Calculated properties

* Ti8ZnSb2 in P-1, neutral Ti vacancy (site 2 of 4), 33-atom cell: DFT-r2SCAN mean outward shift of the defect site's first shell of neighbours -0.030 Å, largest shift of a host atom 0.187 Å
* Y-Sc-Zn compound YSc3Zn8 in No. 156, neutral Y_{Zn} center (site 4 of 4), 36 atoms/cell: DFT-r2SCAN mean outward shift of the defect site's first shell of neighbours 0.121 Å, largest shift of a host atom 0.180 Å
* Y8SiBi3Te4 in R-3m, neutral Te vacancy (site 2 of 2), 32-atom cell: DFT-r2SCAN mean outward shift of the defect site's first shell of neighbours -0.068 Å, largest shift of a host atom 0.088 Å
* Ti-Rh-Pd-Ga compound Ti2RhPdGa2 in No. 187, neutral V_{Ga} center (next to 3 Pd, 2 Rh and 6 Ti), 36 atoms/cell: DFT-r2SCAN mean outward shift of the defect site's first shell of neighbours -0.144 Å, largest shift of a host atom 0.649 Å